Simulation summary

crystal & case & method & remark & gas-phase electronic part of the Gibbs energy barrier at 25 °C [kJ/mol] & continuum solvation part of the Gibbs energy barrier at 25 °C [kJ/mol] & zero-point part of the Gibbs energy barrier at 25 °C [kJ/mol] & thermal enthalpy part of the Gibbs energy barrier at 25 °C [kJ/mol] & entropic (-TΔS) part of the Gibbs energy barrier at 25 °C [kJ/mol] \\
\hline
Si-O bond breaking by HF (aqueous, SiO_xN_y cluster model Si(OH)$_3$-OSi(NH$_2$)$_3$) & 3 added explicit waters, c(etchant) = 1 mol/L, along the associative path & ωB97M-V/SMD//B3LYP-D4 & this method missed its lab check & 62.5 & -26.4 & 3.6 & -2.4 & 4.8 \\
aqueous acid attack by H$_3$O⁺ on cluster-modeled InAs (In(OH)$_2$(H$_2$O)-AsH$_2$) with hydrolytic In-As bond rupture & reactants plus 6 explicit H2O, etchant conc. 1 M, hydrolysis route & ωB97M-V/SMD//B3LYP-D4 & this method missed its lab check; the metal has fewer neighbors than in many solids, so may react far more easily than its film; the metal may hold too few waters; ωB97M-V's barriers on metals are below measured ones & 144.6 & -33.8 & -18.0 & -1.7 & 3.6 \\
the aqueous cleavage of the Si-O bond of Si(OH)3-OH by acid hydrolysis with H3O⁺ & no further explicit waters, etchant at 1 mol/L, associative path & ωB97M-V/SMD//B3LYP-D4 & this method missed its lab check; with so few waters the barrier may be far off & 8.5 & 40.6 & -3.2 & 0.8 & -0.6 \\
aqueous reaction of water with the HfO$_2$ model cluster Hf(OH)$_3$-OHf(OH)$_3$ that breaks the Hf–O bond & hydrolysis in pure water, 6 additional explicit water molecules & ωB97M-V/SMD//B3LYP-D4 & this method missed its lab check; the metal has fewer neighbors than in many solids, so may react far more easily than its film; the metal may hold too few waters; ωB97M-V's barriers on metals are below measured ones; forms with a further bridge, which can be much lower, were left out & 28.3 & 19.2 & 1.0 & -1.8 & 2.9 \\
SiH$_2$(NH$_2$)-H cluster (H-rich nitride or polysilazane model) with its Si-H bond oxidized by HO$_2$⁻ in water & with 3 extra water molecules treated explicitly, 1 mol L⁻¹ etchant, oxidation via a multistep mechanism & ωB97M-V/SMD//B3LYP-D4 & this method missed its lab check; probably overstates the barrier, as another protonated group would leave first; probably too high, as this functional overestimates saddles with a long O-O bond & 3.3 & 56.1 & 3.6 & -6.6 & 17.4 \\
Si-O bond breaking in the organosilicate low-k cluster Si(CH$_3$)(OH)$_2$-OSi(OH)$_3$ by HO$_2$⁻ in aqueous solution, the O-O bond of HO$_2$⁻ staying intact & 3 added explicit waters, c(etchant) = 1 mol/L, along the associative path & ωB97M-V/SMD//B3LYP-D4 & this method missed its lab check & 72.1 & -1.8 & -1.8 & -0.8 & 2.2 \\
wet-etch step in which aqueous OH⁻ breaks the Si-O bond of the SiO$_2$ cluster model SiF$_3$-OSiH$_3$ & no further explicit waters, etchant at 1 mol/L, associative path & ωB97M-V/SMD//B3LYP-D4 & this method missed its lab check; with so few waters the barrier may be far off & 68.4 & 32.0 & -6.6 & -0.2 & -0.9 \\
aqueous reaction of water with the MoO$_3$ model cluster MoO$_2$(OH)-OMoO$_2$OH that breaks the Mo–O bond & no further explicit waters, etchant at 1 mol/L, hydrolysis & ωB97M-V/SMD//B3LYP-D4 & this method missed its lab check; the metal has fewer neighbors than in many solids, so may react far more easily than its film; the metal may hold too few waters; ωB97M-V's barriers on metals are below measured ones; forms with a further bridge, which can be much lower, were left out & -19.6 & 19.3 & 6.0 & -2.4 & 29.2 \\